Fe-Ga compound Fe6Ga5 (C2/m), (110) face, outermost layer FeGa, subsurface Fe and, on the other side, outermost layer Ga, subsurface Fe by r2SCAN => mean surface energy 1.84 J/m², mean tensile surface stress averaged over directions 1.5 N/m
Sr2CoGe2O7 (P-421m), (110) surface, ending in Sr over 2 O and, on the other side, ending in GeO over 2 O by r2SCAN+U => mean surface energy 1.09 J/m², empty surface states below conduction bottom 0.53 eV, mean tensile surface stress averaged over directions -0.2 N/m
Na2ZnGe2S6 (Cc), (001) surface, ending in half a plane of Ge over Na and, on the other side, ending in half a plane of Ge over S by r2SCAN => mean surface energy 0.54 J/m², mean tensile surface stress averaged over directions 0.2 N/m
(110)-oriented Cu3Au-type MnNi3 surface, outermost layer MnNi, subsurface 2 Ni and, on the other side, outermost layer 2 Ni, subsurface MnNi by r2SCAN => mean surface energy 2.45 J/m², mean tensile surface stress averaged over directions 1.5 N/m
Sr-Ca compound SrCa19 (P4/mmm), (001) face, outermost layer 2 Ca, subsurface 2 Ca, 2 Ca, 2 Ca, 2 Ca, 2 Ca, 2 Ca, 2 Ca and SrCa and, on the other side, outermost layer 2 Ca, subsurface SrCa by r2SCAN => mean surface energy 0.49 J/m², mean tensile surface stress averaged over directions 0.3 N/m
(0001)-oriented hexagonal BaAl2O4 surface (P63), outermost layer BaO, subsurface Ba3O3 and, on the other side, outermost layer 3 Al, subsurface AlO3 by r2SCAN => mean surface energy 1.21 J/m², filled surface states above valence top 0.80 eV, mean tensile surface stress averaged over directions 0.0 N/m
Tm-Ni-Al compound Tm3Ni6Al2 (Im-3m), (211) face, outermost layer Ni6Al2, subsurface 2 Tm and, on the other side, outermost layer 2 Tm, subsurface 3 Ni by r2SCAN => mean surface energy 1.92 J/m², mean tensile surface stress averaged over directions 0.8 N/m
Zr-Cu compound ZrCu (Cm), (110) face, outermost layer Cu, subsurface Zr and Zr and, on the other side, outermost layer Zr, subsurface Cu and Zr by r2SCAN => mean surface energy 1.73 J/m², mean tensile surface stress averaged over directions 0.9 N/m
Mn-Co compound Mn5Co (Cmmm), (001) face, outermost layer 3 Mn, subsurface Mn2Co and, on the other side, outermost layer Mn2Co, subsurface 3 Mn by r2SCAN => mean surface energy 1.80 J/m², mean tensile surface stress averaged over directions 0.8 N/m
W3Si4 (I4/mmm), (001) surface, ending in Si over W by r2SCAN => mean surface energy 2.61 J/m², mean tensile surface stress averaged over directions -0.1 N/m
Y4PtS2 (yttrium platinum sulfide) (Cmcm), (001) face, outermost layer a half layer of Y, subsurface S, Y and S and, on the other side, outermost layer a half layer of Y, subsurface YPt by r2SCAN => mean surface energy 1.20 J/m², mean tensile surface stress averaged over directions -0.1 N/m
(10-10)-oriented Ba2Zn2O2TeSe surface (P3m1), outermost layer a half layer of Zn2O2, subsurface BaTe and, on the other side, outermost layer a half layer of Zn2O2, subsurface BaSe by r2SCAN => mean surface energy 0.40 J/m², mean tensile surface stress averaged over directions 0.1 N/m